Calculated properties

crystal; space group; method; E_f [eV/atom]
BaSr2Au3Zn6Ga3; Fmm2; GGA-PBEsol; -0.4